r2SCAN+rVV10 predicts that a single Ti adatom on clean AlN(10-10) (remark: the adatom is metastable, as it's lower once it enters or rearranges the surface) has a nearest-neighbor N distance at the lowest-energy site of 2.02 angstrom, an adsorption height at the most stable site, measured from the clean surface's topmost atom of 1.49 angstrom, a Bader charge at the lowest-energy site of 0.84 e and an adatom local spin magnetic moment, magnitude, by Hirshfeld analysis at the energetically most favourable site of 1.33 μ_B.